Simulation summary

C4H12Cl2CoN20 in No. 104
functional: r2SCAN+rVV10
electron density-of-states effective mass: 17 m_0
conduction band effective density of states N_c at 300 K: 1.8e+21 cm⁻³
energy offset of the next same-spin conduction band: 0.00 eV
effective mass (holes): 26 m_0
valence-band density-of-states effective mass: 9.7 m_0
effective density of states for holes at T = 300 K: 7.6e+20 cm⁻³

C5H8N4O2 in No. 29
functional: r2SCAN+rVV10
electron density-of-states effective mass: 16 m_0
conduction band effective density of states N_c at 300 K: 1.6e+21 cm⁻³
energy difference between the first and second conduction bands: 0.00 eV
effective mass (holes): 25 m_0
valence-band density-of-states effective mass: 12 m_0
effective density of states for holes at T = 300 K: 1.1e+21 cm⁻³

C25H32F6NO2PRu in No. 1
functional: r2SCAN+rVV10
electron density-of-states effective mass: 4.6 m_0
conduction band effective density of states N_c at 300 K: 2.5e+20 cm⁻³
energy difference between the first and second conduction bands: 0.21 eV
effective mass (holes): 32 m_0
valence-band density-of-states effective mass: 16 m_0
effective density of states for holes at T = 300 K: 1.7e+21 cm⁻³

CaHClF2 in No. 11
functional: DFT-r2SCAN
electron density-of-states effective mass: 1.2 m_0
conduction band effective density of states N_c at 300 K: 3.4e+19 cm⁻³
energy difference between the first and second conduction bands: 0.04 eV
effective mass (holes): 1.8 m_0
valence-band density-of-states effective mass: 8.8 m_0
effective density of states for holes at T = 300 K: 6.5e+20 cm⁻³

NiSnF6 in C2/m
functional: r2SCAN+U
electron density-of-states effective mass: 0.59 m_0
conduction band effective density of states N_c at 300 K: 1.1e+19 cm⁻³
energy offset of the next same-spin conduction band: 0.56 eV
effective mass (holes): 18 m_0
valence-band density-of-states effective mass: 14 m_0
effective density of states for holes at T = 300 K: 1.3e+21 cm⁻³

C12H6N2O4Pb in No. 31
functional: r2SCAN+rVV10
electron density-of-states effective mass: 2.0 m_0
conduction band effective density of states N_c at 300 K: 6.8e+19 cm⁻³
energy difference between the first and second conduction bands: 0.07 eV
effective mass (holes): 2.2 m_0
valence-band density-of-states effective mass: 2.2 m_0
effective density of states for holes at T = 300 K: 8.3e+19 cm⁻³

ErPS4 in No. 142
functional: DFT-r2SCAN
electron density-of-states effective mass: 3.7 m_0
conduction band effective density of states N_c at 300 K: 1.8e+20 cm⁻³
energy difference between the first and second conduction bands: 0.00 eV
effective mass (holes): 1.5 m_0
valence-band density-of-states effective mass: 2.3 m_0
effective density of states for holes at T = 300 K: 8.5e+19 cm⁻³

Li2MnH5 in Pmn21
functional: DFT-r2SCAN
electron density-of-states effective mass: 4.5 m_0
conduction band effective density of states N_c at 300 K: 2.4e+20 cm⁻³
energy offset of the next same-spin conduction band: 0.00 eV
effective mass (holes): 1.3 m_0
valence-band density-of-states effective mass: 7.6 m_0
effective density of states for holes at T = 300 K: 5.3e+20 cm⁻³

C13H10N4 in No. 9
functional: r2SCAN+rVV10
electron density-of-states effective mass: 5.0 m_0
conduction band effective density of states N_c at 300 K: 2.8e+20 cm⁻³
energy difference between the first and second conduction bands: 0.13 eV
effective mass (holes): 2.5 m_0
valence-band density-of-states effective mass: 5.4 m_0
effective density of states for holes at T = 300 K: 3.2e+20 cm⁻³

RbIrCdH6 in P312
functional: DFT-r2SCAN
electron density-of-states effective mass: 1.7 m_0
conduction band effective density of states N_c at 300 K: 5.8e+19 cm⁻³
energy difference between the first and second conduction bands: 1.61 eV
effective mass (holes): 2.0 m_0
valence-band density-of-states effective mass: 2.7 m_0
effective density of states for holes at T = 300 K: 1.1e+20 cm⁻³

(H3O)Cl·5H2O in No. 57
functional: r2SCAN+rVV10
electron density-of-states effective mass: 0.49 m_0
conduction band effective density of states N_c at 300 K: 8.6e+18 cm⁻³
energy difference between the first and second conduction bands: 0.30 eV
effective mass (holes): 12 m_0
valence-band density-of-states effective mass: 16 m_0
effective density of states for holes at T = 300 K: 1.6e+21 cm⁻³

Ba2PmAg5S6 in No. 12
functional: DFT-r2SCAN
electron density-of-states effective mass: 0.71 m_0
conduction band effective density of states N_c at 300 K: 1.5e+19 cm⁻³
energy difference between the first and second conduction bands: 0.74 eV
effective mass (holes): 1.1 m_0
valence-band density-of-states effective mass: 1.1 m_0
effective density of states for holes at T = 300 K: 3e+19 cm⁻³

BaLaAgSe3 in No. 62
functional: r2SCAN+rVV10
electron density-of-states effective mass: 1.5 m_0
conduction band effective density of states N_c at 300 K: 4.8e+19 cm⁻³
energy difference between the first and second conduction bands: 0.00 eV
effective mass (holes): 0.89 m_0
valence-band density-of-states effective mass: 0.86 m_0
effective density of states for holes at T = 300 K: 2e+19 cm⁻³

NdYBr3 in No. 12
functional: r2SCAN+rVV10
electron density-of-states effective mass: 4.1 m_0
conduction band effective density of states N_c at 300 K: 2.1e+20 cm⁻³
energy difference between the first and second conduction bands: 0.02 eV
effective mass (holes): 2.9 m_0
valence-band density-of-states effective mass: 6.4 m_0
effective density of states for holes at T = 300 K: 4.1e+20 cm⁻³

Ag8GeTe6 in No. 1
functional: r2SCAN+rVV10
electron density-of-states effective mass: 0.43 m_0
conduction band effective density of states N_c at 300 K: 7e+18 cm⁻³
energy difference between the first and second conduction bands: 0.42 eV
effective mass (holes): 0.36 m_0
valence-band density-of-states effective mass: 0.64 m_0
effective density of states for holes at T = 300 K: 1.3e+19 cm⁻³

Rb2AgNbO4 in No. 82
functional: DFT-r2SCAN
electron density-of-states effective mass: 0.71 m_0
conduction band effective density of states N_c at 300 K: 1.5e+19 cm⁻³
energy difference between the first and second conduction bands: 1.74 eV
effective mass (holes): 4.1 m_0
valence-band density-of-states effective mass: 6.3 m_0
effective density of states for holes at T = 300 K: 4e+20 cm⁻³

cobalt phosphosulphide in No. 61
functional: DFT-r2SCAN
electron density-of-states effective mass: 2.4 m_0
conduction band effective density of states N_c at 300 K: 9.2e+19 cm⁻³
energy difference between the first and second conduction bands: 0.08 eV
effective mass (holes): 0.63 m_0
valence-band density-of-states effective mass: 1.5 m_0
effective density of states for holes at T = 300 K: 4.8e+19 cm⁻³

K2PuSbTe4 in No. 10
functional: r2SCAN+rVV10
electron density-of-states effective mass: 8.2 m_0
conduction band effective density of states N_c at 300 K: 5.9e+20 cm⁻³
energy offset of the next same-spin conduction band: 0.00 eV
energy of the opposite-spin conduction band minimum above the CBM: 0.39 eV
effective mass (holes): 7.3 m_0
valence-band density-of-states effective mass: 4.0 m_0

Fr2LuAgF6 in No. 225
functional: DFT-r2SCAN
electron density-of-states effective mass: 0.45 m_0
conduction band effective density of states N_c at 300 K: 7.6e+18 cm⁻³
energy difference between the first and second conduction bands: 2.92 eV
effective mass (holes): 3.5 m_0
valence-band density-of-states effective mass: 19 m_0
effective density of states for holes at T = 300 K: 2.1e+21 cm⁻³

germanium(IV) chloride in No. 14
functional: r2SCAN+rVV10
electron density-of-states effective mass: 1.3 m_0
conduction band effective density of states N_c at 300 K: 3.6e+19 cm⁻³
energy difference between the first and second conduction bands: 0.15 eV
effective mass (holes): 8.6 m_0
valence-band density-of-states effective mass: 9.7 m_0
effective density of states for holes at T = 300 K: 7.6e+20 cm⁻³

PbCuF5 in No. 15
functional: DFT-r2SCAN
electron density-of-states effective mass: 3.4 m_0
conduction band effective density of states N_c at 300 K: 1.5e+20 cm⁻³
energy offset of the next same-spin conduction band: 0.42 eV
effective mass (holes): 0.69 m_0
valence-band density-of-states effective mass: 1.1 m_0
effective density of states for holes at T = 300 K: 2.8e+19 cm⁻³

lithium terbium polyphosphate in No. 15
functional: DFT-r2SCAN
electron density-of-states effective mass: 0.53 m_0
conduction band effective density of states N_c at 300 K: 9.7e+18 cm⁻³
energy difference between the first and second conduction bands: 0.54 eV
effective mass (holes): 23 m_0
valence-band density-of-states effective mass: 16 m_0
effective density of states for holes at T = 300 K: 1.6e+21 cm⁻³

Tb6NiBr10 in No. 2
functional: r2SCAN+rVV10
electron density-of-states effective mass: 1.1 m_0
conduction band effective density of states N_c at 300 K: 2.9e+19 cm⁻³
energy difference between the first and second conduction bands: 0.11 eV
effective mass (holes): 1.5 m_0
valence-band density-of-states effective mass: 2.2 m_0
effective density of states for holes at T = 300 K: 8.5e+19 cm⁻³

BiNi2FeO6 in R3
functional: r2SCAN+U
electron density-of-states effective mass: 0.23 m_0
conduction band effective density of states N_c at 300 K: 2.8e+18 cm⁻³
energy offset of the next same-spin conduction band: 3.28 eV
energy of the opposite-spin conduction band minimum above the CBM: 0.19 eV
effective mass (holes): 4.2 m_0
valence-band density-of-states effective mass: 3.6 m_0